Calculations on a (001) slab of clinopyroxene NaFeGe₂O₆ (10.5 Å slab) with PBEsol+U (remark: not the ground state) yield a magnetic moment per atom of 0.5 Bohr magnetons per atom.